Computed values

single Cu adatom at a close-packed step on Cu(100) with 50% Sn in the edge row, at every other site by transition-state theory on PBEsol with r²SCAN+rVV10's prefactor (remark: the same calculation in r2SCAN+rVV10 missed its lab check on barriers; the adatom is metastable, as it's lower once it enters or rearranges the surface; the added element's arrangement is assumed) → k_terrace per path for hopping (T = 25 °C) 79 s⁻¹, k_terrace per path for hopping (T = 100 °C) 11000 s⁻¹, k_terrace per path for hopping (T = 250 °C) 3e+06 s⁻¹, k_terrace per path for hopping (T = 400 °C) 6.8e+07 s⁻¹
a single Rh adatom at a B step (with a triangular microfacet), with Ge in every second site of its edge, of Rh(111) by transition-state theory on r²SCAN+rVV10 with PBEsol's prefactor (remark: this method missed its lab check on barriers; the adatom is metastable, as it's lower once it enters or rearranges the surface; the slab's magnetism may be an artefact; the added element's arrangement is assumed) → k_terrace per path for hopping (T = 25 °C) 1.2e+09 s⁻¹, k_terrace per path for hopping (T = 100 °C) 5.4e+09 s⁻¹, k_terrace per path for hopping (T = 250 °C) 3e+10 s⁻¹, k_terrace per path for hopping (T = 400 °C) 7.7e+10 s⁻¹
lone iridium adatom at a B step on Ir(111) whose edge has germanium in every second site by transition-state theory on PBEsol with r²SCAN+rVV10's prefactor (remark: the same calculation in r2SCAN+rVV10 missed its lab check on barriers; the adatom is metastable, as it's lower once it enters or rearranges the surface; the added element's arrangement is assumed) → k_terrace per path for hopping (T = 25 °C) 2.9e+06 s⁻¹, k_terrace per path for hopping (T = 100 °C) 4.4e+07 s⁻¹, k_terrace per path for hopping (T = 250 °C) 1e+09 s⁻¹, k_terrace per path for hopping (T = 400 °C) 5.6e+09 s⁻¹